First-principles data

Q: What does r2SCAN+U give for Mn3O14P4 (space group P-1)?
A: The heat of formation is -2.32 eV/atom.

Task: estimate the r²SCAN result for Ba2Zn3Ga (space group Cm).
Answer: heat of formation -0.30 eV/atom

Task: estimate the r²SCAN result for AsBiC2Ti4 (space group P-6m2).
Answer: heat of formation -0.81 eV/atom

Task: estimate the r2SCAN+rVV10 result for AcCs2NpSe4 (space group P2/m).
Answer: heat of formation -1.94 eV/atom